Simulation summary

Task: estimate the r²SCAN+rVV10 result for the reaction Si-CH3 + H2O → Si-OH + CH4 of one molecule with one Si-CH3 bond in organosilicate glass (SiCOH) with two methyl groups to three Si (modelled as Si27C18O45H54) (at one 1.83 Å bond picked for a low transition state, with the attacked Si bonded to 3 O and 1 C, and the leaving C to 3 H and 1 Si at angles of 111°, 111° and 111° to the bond) (remark: not checked against measurements; the glass is a bond-switching model).
Answer: reactant complex energy with respect to the isolated molecule and the empty glass -0.41 eV

Task: estimate the r²SCAN+rVV10 result for the reaction Al-O + H2O → Al-OH + H-O of one molecule with one Al-O bond in glassy Al2O3 (bond selected as typical, Al–O distance 1.79 Å, first shell of 4 O for the attacked Al and 3 Al for the leaving O, Al–O–Al angles involving the bond 125°, 134°) (remark: not checked against measurements; a learned potential made the glass; other bonds change too; the search is unsure in glasses with a metal).
Answer: reactant complex energy with respect to the isolated molecule and the empty glass 0.11 eV